DFT results

SrHg2CO in P3m1, #156 was studied in DFT-PBE, where its average DOS within approximately ±0.2 eV of the Fermi level equals 0.234 states/eV per atom.
Within DFT (LDA), Nb3MoO8 in Cmmm, #65 is found to have a net magnetization of 0.00 μ_B/atom.
Within PBE+U, CuInO2 in P4mm is found to have an average DOS within approximately ±0.2 eV of the Fermi level of 0.331 states/eV per atom.
Within PBE+D3(BJ), ordered In0.75Ga0.25Se0.5S0.5 in P3m1, #156 is found to have a formation energy per atom of -0.54 eV per atom.
Within DFT-r2SCAN, GeSi2N4 in Pm (-2.4% biaxial strain in the (100) plane) is found to have a calculated direct band gap of 4.136 eV.
LiMgAlF6 in P312, #149 was studied in r2SCAN+D3(BJ) (remark: doubtful: it includes the strain energy of another functional's geometry), where its formation energy per atom equals -3.70 eV per atom.
rock-salt titanium(III) nitride in Fm-3m, #225 ([001]–[110] shear strain: +3%) was studied in MEAM (force field), where its elastic strain energy equals 4.917 meV/atom and its shear stress τ equals 5.505 GPa.
Within revPBE, Pb6Se5Te in P-6m2 (remark: doubtful: it includes the strain energy of another functional's geometry) is found to have a formation energy per atom of -0.46 eV per atom.
Within DFT-PBE, WC-type niobium(III) nitride (biaxial ε∥ = +0.5%, (0001) plane) is found to have a strain component in the direction normal to (0001) of -0.170 %.
Within DFT-PBEsol, a sheet of CoBiSbTe4 is found to have a formation energy per atom of -0.02 eV per atom.
SnGe2N4 in Pm (-0.75% uniaxial strain along [100]) was studied in DFT-PBE, where its elastic strain energy equals 0.363 meV/atom and its uniaxial stress (+ tensile, − compressive) equals -0.968 GPa.
Within rev-vdW-DF2, CaCuP in P63/mmc (-1.5% uniaxial strain along [0001]) is found to have an average DOS within approximately ±0.2 eV of the Fermi level of 0.142 states/eV per atom.
Sr2HfTiO6 in P4/mmm was studied in DFT-r2SCAN (remark: doubtful: it includes the strain energy of another functional's geometry), where its formation energy per atom equals -3.59 eV per atom.
YAl2N3 in P-3m1 was studied in PBE+D3(BJ), where its V/N equals 12.5 Å3/atom.
Within DFT (LDA), ordered Sn0.5Ge0.5Te in R-3m, #166 (biaxial ε∥ = -0.8%, (0001) plane) is found to have a V/N of 27.7 Å3/atom.
KYHf2O6 in I-42m, #121 was studied in PBE+U, where its harmonic average of the effective mass of holes over crystal directions equals 1.237 mₑ.
MgZnO2 in P3m1 was studied in DFT-PBE, where its formation energy per atom equals -2.05 eV per atom.
CuIn2Al3O8 in Cm, #8 (biaxial ε∥ = +1.6%, (001) plane) was studied in MACE-MPA-0 (machine-learned potential), where its elastic strain energy equals 4.092 meV/atom and its direction-averaged in-plane stress σip (positive for tension) equals 3.600 GPa.
ordered In0.5Al0.5N in Pmc21, #26 (biaxial ε∥ = +1.6%, (001) plane) was studied in PET-OMat-S (machine-learned potential), where its V/N equals 13.4 Å3/atom.
Pt2ZnSn in F-43m, #216 (at 12 GPa) was studied in PET-OMAD-S (machine-learned potential), where its V/N equals 15.2 Å3/atom.
Measurements on CuGaO2 (delafossite) find an optical gap of 3.6 eV (direct absorption edge). 2H-CuGaO2 in P63/mmc was studied in GW (G0W0 from PBE), where its calculated band-gap energy equals 2.10 eV.
ordered MoSe0.5Te1.5 in P3m1, #156 was studied in DFT (LDA), where its V/N equals 22.5 Å3/atom.
Within DFT-PBEsol, YCd2InO5 in P63/mmc is found to have a formation energy per atom of -1.92 eV per atom.
Within DFT-PBEsol, ordered Si2.75Ge0.25N4 in P1, #1 (uniaxially strained by -1% along [001]) is found to have a calculated direct band gap of 4.418 eV.